We ran DFT-PBEsol on neutral antisite vanadium on the Co sublattice in cubic CoSiV (No. 216) (24 atoms per supercell) (remark: doubtful: the moment doesn't fit the electron count, so bands are partly filled on this k-mesh) and found that its net spin magnetic moment per cell is 3.474 μB and its largest atomic spin magnetic moment is 0.910 μB.